HfSnSi4Ge6 (C222) by DFT-r2SCAN -> hole mass (harmonic mean over directions) 0.589 m_e
B2 AlPd by DFT-r2SCAN -> lattice constant a 3.051 Å, density 7.797 g/cm³, mean distance to the nearest neighbour 2.643 Å, shortest distance from Pd to its first shell of neighbours 2.643 Å, longest distance from Pd to its first shell of neighbours 2.643 Å [experimental value: a = 3.036 Å (β), density 7.812 g/cm³ (cubic, phase stable above 1128 K, X-ray)]